germanium vacancy (V_Ge) near the interface of SiO2 with (001)-oriented Si0.5Ge0.5 biaxially strained to match silicon, 6.4 Å into the Si0.5Ge0.5 from interface 1, at a site bonded to 2 Ge + 2 Si; TASK (remark: one site in one model; shallow levels aren't counted; a nearby site is lower; a lower state of another sort isn't counted); equilibrium trap charge state with the Fermi level at Ev of Si0.5Ge0.5: 0.00 e; equilibrium charge state with EF at the conduction band edge of Si0.5Ge0.5: -2 e